DFT results

## InAlSb2 in I-42d, interstitial H
r2SCAN, against HSE06's band edges results
donor depth below E<sub>c</sub>: 0.64 eV
acceptor ionization energy ΔE<sub>A</sub> from the valence band edge: 0.57 eV
deepest defect transition level, from the nearer of the VBM and CBM: 0.57 eV
formation energy of interstitial H⁺ with the Fermi level at the valence band maximum: 1.36 eV

## ScAg<sub>3</sub>Hg<sub>2</sub> in P2<sub>1</sub>/m, (311) slab
r²SCAN results
electron work function: 4.02 eV

## Cu4HfW3O16 in P1
r²SCAN results
formation enthalpy: -1.81 eV atom⁻¹

## CdPd<sub>7</sub>BrF<sub>15</sub> in R3
r2SCAN0 results
mean atomic volume: 13.2 Å^3/atom

## TiTa3PbB4 in Immm
r²SCAN results
mean atomic volume: 13.2 Å^3/atom

## SrIr<sub>2</sub>BeB in Fdd2
r²SCAN results
theoretical density: 10.13 g/cm3
energy above the lowest-energy combination of other phases: 20 meV atom⁻¹
cohesive energy per atom: 5.81 eV atom⁻¹
density of states at the Fermi level: 0.28 per eV per atom

## Al8OsW11O48 in P1
r2SCAN0 results
calculated E<sub>g</sub>: 3.67 eV

## Pd<sub>7</sub>B<sub>4</sub> in C2/c
r²SCAN results
magnetic moment: 0.00 Bohr magnetons per atom

## Zn2Hf4N3 in P63/mmc
r²SCAN results
mean atomic volume: 13.8 Å^3/atom

## W<sub>5</sub>N<sub>6</sub> in P6<sub>3</sub>/mcm, (11-20) slab
r2SCAN+rVV10 results
electron work function: 5.19 eV

## Y<sub>3</sub>Hf<sub>2</sub>N<sub>5</sub> in R-3m
r2SCAN, harmonic results
r2SCAN frequency of the lowest optical mode at Γ (negative values denote imaginary frequencies): 76 cm^-1
highest Γ-point phonon frequency without LO-TO splitting (r2SCAN): 544 cm^-1
lowest r2SCAN phonon frequency at zone-boundary points q = G/2 (negative if imaginary): 47 cm^-1
r2SCAN most negative phonon frequency (0 if no imaginary modes): 0 cm^-1
maximum phonon wavenumber at the r2SCAN level: 569 cm^-1
mean vibrational frequency from the r²SCAN functional: 319 cm^-1

## NaPaO<sub>3</sub> in P4/nmm, (001) slab
r2SCAN+rVV10 results
surface formation energy: 0.49 J/m²